Calculated properties

CaNb2O4 (space group Pbcm), temperature: 300, mass of: Ca, mass: 137.3 by Boltzmann equation in r²SCAN, with Ca's mass set to 137.3 => mean lattice thermal conductivity at 300 K by the Boltzmann equation in r2SCAN, with one element's mass changed 22.35 W/(m K), lattice thermal conductivity in its best direction at 300 K by the Boltzmann equation in r2SCAN, with one element's mass changed 30.25 W/(m K), lattice thermal conductivity in its worst direction at 300 K by the Boltzmann equation in r2SCAN, with one element's mass changed 8.03 W/(m K), ratio of the best direction's lattice thermal conductivity to the worst's at 300 K by the Boltzmann equation in r2SCAN, with one element's mass changed 3.77, mean lattice thermal conductivity with one isotope of each element at 300 K by the Boltzmann equation in r2SCAN, with one element's mass changed 22.92 W/(m K), mean width of the phonons, as a share of their frequency, at 300 K by the Boltzmann equation in r2SCAN, with one element's mass changed 0.53 %
MgZn2Se3 (space group Imm2), temperature: 300, mass of: Zn, mass: 112.4 by Boltzmann equation in r²SCAN+rVV10, with Zn's mass set to 112.4 => mean lattice thermal conductivity at 300 K by the Boltzmann equation in r2SCAN, with one element's mass changed 9.11 W/(m K), lattice thermal conductivity in its best direction at 300 K by the Boltzmann equation in r2SCAN, with one element's mass changed 10.30 W/(m K), lattice thermal conductivity in its worst direction at 300 K by the Boltzmann equation in r2SCAN, with one element's mass changed 8.43 W/(m K), ratio of the best direction's lattice thermal conductivity to the worst's at 300 K by the Boltzmann equation in r2SCAN, with one element's mass changed 1.22, mean lattice thermal conductivity with one isotope of each element at 300 K by the Boltzmann equation in r2SCAN, with one element's mass changed 9.47 W/(m K), mean width of the phonons, as a share of their frequency, at 300 K by the Boltzmann equation in r2SCAN, with one element's mass changed 1.15 %
LiSi2N3 (space group Cmc21), temperature: 300, mass of: Li, mass: 40.0 by Boltzmann equation in r²SCAN, with Li's mass set to 40 => mean lattice thermal conductivity at 300 K by the Boltzmann equation in r2SCAN, with one element's mass changed 23.54 W/(m K), lattice thermal conductivity in its best direction at 300 K by the Boltzmann equation in r2SCAN, with one element's mass changed 26.10 W/(m K), lattice thermal conductivity in its worst direction at 300 K by the Boltzmann equation in r2SCAN, with one element's mass changed 20.70 W/(m K), ratio of the best direction's lattice thermal conductivity to the worst's at 300 K by the Boltzmann equation in r2SCAN, with one element's mass changed 1.26, mean lattice thermal conductivity with one isotope of each element at 300 K by the Boltzmann equation in r2SCAN, with one element's mass changed 24.09 W/(m K), mean width of the phonons, as a share of their frequency, at 300 K by the Boltzmann equation in r2SCAN, with one element's mass changed 1.00 %
Zr3SnO8 (space group P1), temperature: 300, grain: 20, mass of: Sn, mass: 91.2 by Boltzmann equation in r²SCAN, with Sn's mass set to 91.2 => mean lattice thermal conductivity at 300 K by the Boltzmann equation in r2SCAN, with one element's mass changed 6.63 W/(m K), lattice thermal conductivity in its best direction at 300 K by the Boltzmann equation in r2SCAN, with one element's mass changed 7.22 W/(m K), lattice thermal conductivity in its worst direction at 300 K by the Boltzmann equation in r2SCAN, with one element's mass changed 6.07 W/(m K), ratio of the best direction's lattice thermal conductivity to the worst's at 300 K by the Boltzmann equation in r2SCAN, with one element's mass changed 1.19, mean lattice thermal conductivity with one isotope of each element at 300 K by the Boltzmann equation in r2SCAN, with one element's mass changed 6.68 W/(m K), mean width of the phonons, as a share of their frequency, at 300 K by the Boltzmann equation in r2SCAN, with one element's mass changed 1.80 %
CuHg2InS4 (space group I-4), temperature: 300, mass of: Hg, mass: 65.4 by Boltzmann equation in r²SCAN, with Hg's mass set to 65.4 (remark: without scattering by electrons) => mean lattice thermal conductivity at 300 K by the Boltzmann equation in r2SCAN, with one element's mass changed 2.28 W/(m K), lattice thermal conductivity in its best direction at 300 K by the Boltzmann equation in r2SCAN, with one element's mass changed 2.43 W/(m K), lattice thermal conductivity in its worst direction at 300 K by the Boltzmann equation in r2SCAN, with one element's mass changed 2.21 W/(m K), ratio of the best direction's lattice thermal conductivity to the worst's at 300 K by the Boltzmann equation in r2SCAN, with one element's mass changed 1.10, mean lattice thermal conductivity with one isotope of each element at 300 K by the Boltzmann equation in r2SCAN, with one element's mass changed 2.29 W/(m K), lattice thermal conductivity along a at 300 K by the Boltzmann equation in r2SCAN, with one element's mass changed 2.21 W/(m K)
CdGeAsP (space group I2_12_12_1), temperature: 300, mass of: Cd, mass: 65.4 by Boltzmann equation in r²SCAN, with Cd's mass set to 65.4 => mean lattice thermal conductivity at 300 K by the Boltzmann equation in r2SCAN, with one element's mass changed 10.44 W/(m K), lattice thermal conductivity in its best direction at 300 K by the Boltzmann equation in r2SCAN, with one element's mass changed 10.93 W/(m K), lattice thermal conductivity in its worst direction at 300 K by the Boltzmann equation in r2SCAN, with one element's mass changed 10.16 W/(m K), ratio of the best direction's lattice thermal conductivity to the worst's at 300 K by the Boltzmann equation in r2SCAN, with one element's mass changed 1.08, mean lattice thermal conductivity with one isotope of each element at 300 K by the Boltzmann equation in r2SCAN, with one element's mass changed 10.60 W/(m K), mean width of the phonons, as a share of their frequency, at 300 K by the Boltzmann equation in r2SCAN, with one element's mass changed 1.17 %
chalcopyrite BeSiAs2, temperature: 300, mass of: As, mass: 31.0 by Boltzmann equation in r²SCAN, with As's mass set to 31 => mean lattice thermal conductivity at 300 K by the Boltzmann equation in r2SCAN, with one element's mass changed 104.36 W/(m K), lattice thermal conductivity in its best direction at 300 K by the Boltzmann equation in r2SCAN, with one element's mass changed 104.99 W/(m K), lattice thermal conductivity in its worst direction at 300 K by the Boltzmann equation in r2SCAN, with one element's mass changed 103.12 W/(m K), ratio of the best direction's lattice thermal conductivity to the worst's at 300 K by the Boltzmann equation in r2SCAN, with one element's mass changed 1.02, mean lattice thermal conductivity with one isotope of each element at 300 K by the Boltzmann equation in r2SCAN, with one element's mass changed 106.06 W/(m K), mean width of the phonons, as a share of their frequency, at 300 K by the Boltzmann equation in r2SCAN, with one element's mass changed 0.26 %
zinc-blende TlP, temperature: 300, mass of: P, mass: 204.4 by Boltzmann equation in r²SCAN, with P's mass set to 204.4 (remark: without scattering by electrons; metallic, and in good metals electrons carry most of the heat; the lattice part leaves out scattering by electrons, so may be too high) => mean lattice thermal conductivity at 300 K by the Boltzmann equation in r2SCAN, with one element's mass changed 9.48 W/(m K), lattice thermal conductivity in its best direction at 300 K by the Boltzmann equation in r2SCAN, with one element's mass changed 9.48 W/(m K), lattice thermal conductivity in its worst direction at 300 K by the Boltzmann equation in r2SCAN, with one element's mass changed 9.48 W/(m K), ratio of the best direction's lattice thermal conductivity to the worst's at 300 K by the Boltzmann equation in r2SCAN, with one element's mass changed 1.00, mean lattice thermal conductivity with one isotope of each element at 300 K by the Boltzmann equation in r2SCAN, with one element's mass changed 9.50 W/(m K), lattice thermal conductivity along a at 300 K by the Boltzmann equation in r2SCAN, with one element's mass changed 9.48 W/(m K)